Calculated properties

| formula | symmetry | case | functional | remark | result |
|---|---|---|---|---|---|
| amorphous indium gallium zinc oxide (In:Ga:Zn = 4:1:1 in atomic ratio) with interstitial oxygen | - | site whose q = 0 relaxed structure is a peroxide, In–O distances 2.15 and 2.37 Å to one O and 2.15, 2.28 and 2.38 Å to its partner | HSE06 (relaxed in HSE06) | a learned potential made the glass; not checked against measurements, and a related check on crystals missed; the RPA puts such levels lower in energy; one site in one model; includes a lasting rearrangement of the glass | transition level below conduction band (0/-2) 0.84 eV |
| O interstitial in amorphous In2O3 | - | at a site where it relaxes in charge state 0 to a peroxide ion, with O–In bonds of 2.17, 2.46 and 2.46 Å on one O and 2.12 and 2.22 Å on the other | HSE06 (relaxed in HSE06) | a learned potential made the glass; not checked against measurements, and a related check on crystals missed; one site in one model; may include the glass's own relaxation | transition level below conduction band (-1/-2) 1.01 eV; transition level above valence band (-1/-2) 1.07 eV |
| Li adsorbed on free-standing single-layer 2H-MoTe2 | - | - | dielectric-dependent range-separated hybrid r2SCAN | the defect holds the carrier little better than the perfect sheet does; a charge is only barely stable; such values missed their lab check | transition level below conduction band (0/-1) 0.10 eV |
| 2H-MoS2 | - | Ru_i | DD-RSH-CAM | a lower state may be missing; less sure for a partly filled d or f shell; a charge may not be stable; this method missed its lab check | transition level below conduction band (-1/-2) 0.11 eV |
| amorphous indium gallium zinc oxide (In:Ga:Zn = 5:1:6 in atomic ratio) with interstitial oxygen | - | site that relaxes to a peroxide ion in charge state 0, with one O bonded to two Zn at 1.97 and 1.99 Å and the second O to two In at 2.15 and 2.24 Å | DD-PBE0 | a learned potential made the glass; not checked against measurements, and a related check on crystals missed; a single hole may be bound too weakly; one site in one model; a lower form of another sort isn't counted | transition level below conduction band (0/-1) 0.21 eV |
| monoclinic HfO2 | P21/c | Zr on Hf's site | DD-RSH-CAM | less sure for a partly filled d or f shell; a charge may not be stable | transition level below conduction band (-1/-2) 0.22 eV |
| GeAsSe | #52 | O_i | DD-RSH-CAM | a charge may not be stable; a lower state may be missing; this method missed its lab check | transition level below conduction band (0/-2) 0.23 eV |
| a-InGaZnO (In:Ga:Zn = 1:3:6) with one O atom replaced by Cl | - | O site, originally CN = 3 with r(O–Ga) = 1.82, 1.83 Å and r(O–Zn) = 1.98 Å | DD-PBE0 | a learned potential made the glass; not checked against measurements; one site in one model; one of its charges may have a lower form; the ion has left its site, so it's more like an interstitial near a neutral vacancy; includes a lasting rearrangement of the glass | transition level below conduction band (+1/-1) 0.41 eV |
| amorphous indium aluminum zinc oxide (In:Al:Zn = 3:1:2 in atomic ratio) with interstitial hydrogen | - | 154-atom model no. 3 | DFT-HSE06 | a learned potential made the glass; not checked against measurements; the RPA puts such levels lower in energy | transition level below conduction band (+1/-1, between each charge's most stable site, counting only the hydride at -1) -1.00 eV; transition level below conduction band (+1/-1, between each charge's most stable site) -0.73 eV |
| O interstitial defect in amorphous InGaZnO4, cooling rate = 3 K/ps | - | at a site where it rests at charge 0 as a peroxide ion, with O bonded to Zn at 2.08 Å, Ga at 2.20 Å, Zn at 2.21 Å, and O bonded to Ga at 1.93 Å, In at 2.20 Å | DD-PBE0 | a learned potential made the glass; not checked against measurements, and a related check on crystals missed; one site in one model; includes a lasting rearrangement of the glass | transition level below conduction band (0/-2) 1.45 eV; transition level above valence band (0/-2) 1.98 eV |
| H interstitial in an amorphous In-W mixed oxide (In:W = 14:1 by moles of metal) | - | average of all samples | HSE06 (relaxed in HSE06) | a learned potential made the glass; not checked against measurements; the RPA puts such levels lower in energy; single trapped electrons weren't searched, and may be lower in hybrids | transition level below conduction band (+1/-1, between each charge's most stable site, counting only the hydride at -1) -1.15 eV |
| H interstitial in an amorphous Sn-Zn mixed oxide (Sn:Zn = 1:2 by moles of metal) | - | 154-atom model no. 6 | HSE06 (relaxed in HSE06) | a learned potential made the glass; not checked against measurements; the RPA puts such levels lower in energy | transition level below conduction band (+1/-1, between each charge's most stable site, counting only the hydride at -1) -0.70 eV; transition level below conduction band (+1/-1, between each charge's most stable site) -0.47 eV |
| nitrogen incorporated in place of oxygen in an amorphous Ga-Zn-O network (Ga-to-Zn ratio of 1 to 2) | - | oxygen site, original nearest neighbors: Ga 1.77 Å, Zn 1.90 Å, Zn 1.96 Å | HSE06 (relaxed in HSE06) | a learned potential made the glass; not checked against measurements, and a related check on crystals missed; one site in one model | transition level below conduction band (+1/0) 0.91 eV; transition level below conduction band (0/-1) 0.80 eV; transition level above valence band (+1/-1) 1.94 eV; transition level above valence band (+1/0) 1.88 eV; transition level above valence band (0/-1) 1.99 eV |
| oxygen vacancy (V_O) in amorphous indium silicon oxide with In:Si = 5:1 | - | averaged across sites | HSE06 (relaxed in HSE06) | a learned potential made the glass; not checked against measurements; the RPA puts such levels lower in energy; leaves out sites that trap nothing, so probably too deep for the whole film; some of its traps are shallow in r2SCAN, and may ionise in a larger cell | transition level below conduction band (+2/0) -0.51 eV; transition level below conduction band (+2/0, after any downhill hop at each charge) -0.70 eV; transition level below conduction band (+2/0, with both charges kept at one site) -0.35 eV |
| chlorine incorporated in place of oxygen in an amorphous Ga-Zn-O network (Ga-to-Zn ratio of 1 to 5) | - | averaged across sites | DFT-r2SCAN | a learned potential made the glass; not checked against measurements; some of its traps are shallow in r2SCAN, and may ionise in a larger cell | transition level below conduction band (+1/-1) -0.58 eV |
| interstitial O in amorphous Ga-Zn oxide (Ga:Zn = 1:1) | - | at a site where it rests at charge 0 as a peroxide ion, with O bonded to Ga at 1.93 Å, Zn at 2.02 Å, and O bonded to Zn at 1.96 Å, Zn at 1.96 Å | DFT-r2SCAN | a learned potential made the glass; not checked against measurements, and a related check on crystals missed; the RPA puts such levels lower in energy; one site in one model; may include the glass's own relaxation | transition level below conduction band (0/-2) 1.20 eV |